First-principles data

SevenNet-l3i5 (machine-learned potential) run on K2MgGeS4 [C2, no. 5] (remark: without LO-TO splitting) finished: highest zone-center phonon = 368 cm-1
PET-OMat-S (machine-learned potential) run on K5AuP2 [R-3m, no. 166] (remark: without LO-TO splitting) finished: highest zone-center phonon = 296 cm-1
MACE-MPA-0 (machine-learned potential) run on Pd2NiAu [P4/mmm] (remark: without LO-TO splitting) finished: highest zone-center phonon = 214 cm-1
PET-OMAD-S (machine-learned potential) run on Sc2CuSe [Cmcm, no. 63] (remark: without LO-TO splitting) finished: highest zone-center phonon = 279 cm-1